First-principles data

1. Y3Pd3InAl2 (space group Amm2, orthorhombic): r²SCAN σ_abs/V for a small spherical nanoparticle in water at λ = 400–700 nm 18 μm²/μm³, σ_abs/V for a small spherical nanoparticle in water at λ = 700–1350 nm 7.2 μm²/μm³
2. CaZn6Al (space group P4/mmm, tetragonal): r²SCAN σ_abs/V for a small spherical nanoparticle in water at λ = 400–700 nm 14 μm²/μm³, σ_abs/V for a small spherical nanoparticle in water at λ = 700–1350 nm 2.7 μm²/μm³